SnO₂ (P42/mnm) doped on the O site at an atomic ratio I/(I+O) of 3.12% (1.7×10²¹ cm⁻³), neutral-dopant supercell, cell held at the pristine r2SCAN lattice, mirror-only site symmetry, spin-orbit coupling omitted by TASK on r²SCAN geometries (remark: the same calculation in HSE06 missed its lab check; the host is distorted throughout the cell; another form is close in energy, and other methods may prefer it) => calculated change in Eg on adding as many electrons to the undoped host in jellium -0.030 eV, blue shift of the absorption edge of the undoped host at the same electron concentration in jellium 1.717 eV, optical effective mass of the undoped host with the same number of electrons added in a jellium background 0.456 m0, unscreened plasma energy Ep of the undoped host with an equal conduction-electron density on a uniform positive background 2.28 eV